Relaxed structures from a DFT study of MoO2(acac)2 adsorbed on Mo(110) precovered with 4.6 H per nm²

They can include metastable forms and reference structures, such as a clean host or a free molecule. Learned potentials proposed many of the starting structures, and made any amorphous part.

A slab (C10H22Mo101O6), relaxed in rev-vdW-DF2 with the first 50 atoms held:
139
Lattice="13.6343 0 0 -4.5448 12.8545 0 0 0 27.5" pbc="T T F"
Mo 0 0 6
Mo 2.727 0 6
Mo 5.454 0 6
Mo 8.181 0 6
Mo 10.907 0 6
Mo -0.909 2.571 6
Mo 1.818 2.571 6
Mo 4.545 2.571 6
Mo 7.272 2.571 6
Mo 9.998 2.571 6
Mo -1.818 5.142 6
Mo 0.909 5.142 6
Mo 3.636 5.142 6
Mo 6.363 5.142 6
Mo 9.089 5.142 6
Mo -2.727 7.713 6
Mo 0 7.713 6
Mo 2.727 7.713 6
Mo 5.454 7.713 6
Mo 8.181 7.713 6
Mo -3.636 10.284 6
Mo -0.909 10.284 6
Mo 1.818 10.284 6
Mo 4.545 10.284 6
Mo 7.272 10.284 6
Mo 0.909 1.286 8.226
Mo 3.636 1.286 8.226
Mo 6.363 1.286 8.226
Mo 9.089 1.286 8.226
Mo 11.816 1.286 8.226
Mo 0 3.856 8.226
Mo 2.727 3.856 8.226
Mo 5.454 3.856 8.226
Mo 8.181 3.856 8.226
Mo 10.907 3.856 8.226
Mo -0.909 6.427 8.226
Mo 1.818 6.427 8.226
Mo 4.545 6.427 8.226
Mo 7.272 6.427 8.226
Mo 9.999 6.427 8.226
Mo -1.818 8.998 8.226
Mo 0.909 8.998 8.226
Mo 3.636 8.998 8.226
Mo 6.363 8.998 8.226
Mo 9.089 8.998 8.226
Mo -2.727 11.569 8.226
Mo 0 11.569 8.226
Mo 2.727 11.569 8.226
Mo 5.454 11.569 8.226
Mo 8.181 11.569 8.226
Mo -0.903 2.577 10.443
Mo 4.558 2.582 10.412
Mo 0.014 7.71 10.447
Mo 8.182 7.701 10.423
Mo 4.529 10.292 10.449
Mo 7.258 10.265 10.422
Mo 9.983 10.26 10.43
Mo 2.71 0.007 10.468
Mo 5.444 0.011 10.466
Mo 10.902 0.002 10.471
Mo 1.836 2.564 10.452
Mo 7.277 2.565 10.47
Mo 10.02 2.567 10.459
Mo -1.809 5.135 10.451
Mo 0.914 5.148 10.452
Mo 3.64 5.13 10.455
Mo 6.363 5.144 10.453
Mo 9.09 5.14 10.464
Mo 2.734 7.724 10.455
Mo 5.45 7.712 10.462
Mo 10.903 7.711 10.461
Mo -0.922 10.309 10.477
Mo 1.816 10.288 10.454
Mo -4.54 12.847 10.486
Mo 3.643 12.842 10.456
Mo 3.614 1.298 12.642
Mo 6.309 1.324 12.587
Mo 9.043 1.343 12.63
Mo 10.949 3.826 12.643
Mo 0.016 3.873 12.604
Mo 2.77 3.854 12.585
Mo 5.448 3.884 12.613
Mo 8.172 3.88 12.626
Mo -0.914 6.407 12.648
Mo 1.831 6.421 12.616
Mo 4.554 6.436 12.619
Mo 7.315 6.418 12.623
Mo 9.967 6.464 12.604
Mo -1.758 8.948 12.577
Mo 0.956 8.982 12.637
Mo 3.642 9.014 12.611
Mo 6.375 8.967 12.566
Mo 9.112 8.971 12.645
Mo 8.174 11.526 12.552
Mo -0.032 11.574 12.648
Mo 2.784 11.564 12.633
Mo 0.869 1.327 12.705
Mo 11.857 1.329 12.707
Mo 5.467 11.604 12.664
Mo -2.676 11.498 12.762
H 7.617 0.401 13.707
H 1.474 4.75 13.723
H 6.883 4.797 13.743
H 11.27 5.529 13.726
H -0.504 8.077 13.743
H 4.942 8.089 13.72
H 1.296 10.667 13.731
H 9.468 2.966 13.754
O 9.446 10.58 13.923
O 6.927 12.561 13.901
C -1.452 12.322 14.638
C 2.699 0.942 14.672
O 1.271 1.111 14.688
H -0.33 12.219 14.7
Mo 8.942 12.409 14.838
C -2.039 11.454 15.631
C 3.279 1.729 15.837
H 4.377 1.658 15.846
H 3.008 2.792 15.753
H -0.306 10.162 15.781
O 7.754 11.096 15.904
O 12.707 1.013 16.051
H 5.407 9.772 16.108
O -3.214 11.676 16.093
H -1.879 9.384 16.156
C -1.289 10.309 16.243
H 10.851 2.94 16.343
C 6.706 11.381 16.598
C 11.598 0.983 16.709
H 2.883 1.344 16.796
C 5.889 10.191 17.009
C 6.309 12.677 16.958
C 11.135 2.319 17.21
H -1.167 10.516 17.319
H 6.547 9.408 17.411
H 5.396 12.78 17.542
H 11.964 2.834 17.716
H 5.115 10.446 17.741
H 10.276 2.237 17.885
